DFT results

At the HSE level, Cu<sub>3</sub>AlGa<sub>2</sub>Te<sub>6</sub> (space group Cm, No. 8) (Cm chemical order, 40% hetero-pairs) (remark: doubtful: it includes the strain energy of another functional's geometry) shows a relative energy vs. P31m ordering of -15.55 meV per atom.